Calculated properties

Calculations on tricarbonyl(trimethylenemethane)ruthenium adsorbed on a full inhibitor layer of benzoic acid (bound by PhCOOH + NH2* → C7H5O2* + NH3; 4.3 per nm²), less one molecule per cell, on amorphous Si3N4 with 4.3 NH2 and 4.3 NH per nm² (1.16 nm² cell) with transition-state theory on optB88-vdW//r²SCAN+rVV10 (remark: not checked against measurements; one patch of a glass that a learned potential made; the slab has a lower form; with estimated vibrations) yield a lg(k_des/s⁻¹), molecular desorption, T = 150 °C of 9.9, a lg(k_des/s⁻¹), molecular desorption, T = 250 °C of 11.4 and a lg(k_des/s⁻¹), molecular desorption, T = 350 °C of 12.4.